{"compound": "PtW₈", "space_group": "No. 139", "system": "16 GPa", "method": "LAK", "density of states within about 0.2 eV of the Fermi energy [states/eV per atom]": 0.668}
{"compound": "SiV₅", "space_group": "No. 65", "method": "DFT (PBEsol)", "density of states within about 0.2 eV of the Fermi energy [states/eV per atom]": 0.963}
{"compound": "Co₃Cu₂Ni", "space_group": "No. 12", "method": "SOGGA11", "density of states within about 0.2 eV of the Fermi energy [states/eV per atom]": 1.082, "spin polarization near the Fermi level [%]": -65.64, "maximum local spin moment [μ_B]": 1.503}
{"compound": "NbW7", "space_group": "P4/mmm", "system": "at 8 GPa", "method": "r2SCAN meta-GGA", "density of states within about 0.2 eV of the Fermi energy [states/eV per atom]": 0.338}
{"compound": "PdSi₂Zr₂", "space_group": "No. 127", "method": "r2SCAN meta-GGA", "density of states within about 0.2 eV of the Fermi energy [states/eV per atom]": 0.376}
{"compound": "Co₂LiSc₄", "space_group": "No. 166", "system": "using the LiSc₄Ir₂ cell parameters", "method": "WC", "density of states within about 0.2 eV of the Fermi energy [states/eV per atom]": 0.973}
{"compound": "TiRh4Al5", "space_group": "P4/mmm", "system": "-1.5% biaxial strain in the (001) plane", "method": "SCAN", "density of states within about 0.2 eV of the Fermi energy [states/eV per atom]": 0.298}
{"compound": "AuMgZr", "space_group": "No. 189", "system": "using the MgZrPd cell parameters", "method": "r2SCAN meta-GGA", "density of states within about 0.2 eV of the Fermi energy [states/eV per atom]": 0.617}
{"compound": "NV₄", "space_group": "No. 221", "system": "+1% (110) biaxial strain", "method": "r2SCAN meta-GGA", "density of states within about 0.2 eV of the Fermi energy [states/eV per atom]": 1.054, "strain-induced change in total energy [meV/atom]": -1.956, "mean in-plane normal stress in the tension-positive convention [GPa]": -2.135}
{"compound": "ScGa2", "space_group": "P6/mmm", "method": "DFT (PBEsol)", "density of states within about 0.2 eV of the Fermi energy [states/eV per atom]": 0.385, "mean magnitude of the group velocity on the Fermi surface [10⁵ m/s]": 5.675}
{"compound": "Ca₂N₅W₂", "space_group": "No. 12", "system": "shear strain of +4.5% between the [010] and [001] directions", "method": "vdW-DF-cx", "density of states within about 0.2 eV of the Fermi energy [states/eV per atom]": 0.185}
{"compound": "OSc₆", "space_group": "No. 162", "system": "-3.6% (0001) biaxial strain", "method": "r2SCAN meta-GGA", "density of states within about 0.2 eV of the Fermi energy [states/eV per atom]": 1.435, "strain-induced change in total energy [meV/atom]": 30.21, "mean in-plane normal stress in the tension-positive convention [GPa]": -6.638}
{"compound": "Ag₃Cu₄", "space_group": "No. 139", "system": "-2% (001) biaxial strain", "method": "r2SCAN meta-GGA", "density of states within about 0.2 eV of the Fermi energy [states/eV per atom]": 0.285, "strain-induced change in total energy [meV/atom]": 1.480, "mean in-plane normal stress in the tension-positive convention [GPa]": -0.515}
{"compound": "ordered Sc₂Sn₀.₅Si₀.₅S", "space_group": "No. 119", "method": "HSE06 hybrid DFT", "density of states within about 0.2 eV of the Fermi energy [states/eV per atom]": 0.142}
{"compound": "ordered AgSbSe₀.₅S₂.₅", "space_group": "No. 8", "system": "1.5 GPa", "method": "DFT-LDA", "density of states within about 0.2 eV of the Fermi energy [states/eV per atom]": 0.487}
{"compound": "Hf5Se4", "space_group": "I4/m", "method": "DFT (PBEsol)", "density of states within about 0.2 eV of the Fermi energy [states/eV per atom]": 0.454}